First-principles data

| crystal | case | method | remark | common logarithm of the fraction of sites occupied by the intact molecule at equilibrium at 250 °C, disregarding reactions |
|---|---|---|---|---|
| bare Mo(110) surface | tetrakis(dimethylamido)molybdenum adsorbed on a full inhibitor layer of acetic acid (bound by AcOH → C2H3O* + O* + ½ H2; 3.9 per nm²), less one molecule per cell,, at a gas pressure of 10 Pa, in a 1.54 nm² simulation cell | transition-state theory on r2SCAN+rVV10 | not checked against measurements; each molecule is taken to wait as the bound ion; the adsorbed precursor is ionized, so this holds only at about one per cell; with estimated vibrations | -0.3 |
| AlN(0001), with NH2 on three in four of the top Al atoms and NH3 on the rest | bis(acetylacetonato)dicarbonylruthenium adsorbed, 1.00 nm² cell, gas at 10 Pa | transition-state theory on optB88-vdW//r2SCAN+rVV10 | not checked against measurements; crowded by its periodic images; the polar slab has an unscreened field | -7.0 |
| a-Al₂O₃ (7.2 OH/nm²) | WF6 adsorbed, at a gas pressure of 10 Pa, in a 1.11 nm² simulation cell | transition-state theory on optB88-vdW//r2SCAN+rVV10 | not checked against measurements; includes a surface proton's move; one patch of a glass that a learned potential made; the slab has a lower form | -0.2 |
| aminated monoclinic HfO2(001), with 3.8 bridging NH2 and 3.8 bridging OH per nm² | (dimethylamino)trimethylsilane adsorbed, 1.06 nm² cell, gas at 10 Pa | transition-state theory on HSE06-D3(BJ)//r2SCAN+rVV10 | not checked against measurements; the slab has a lower form | -5.9 |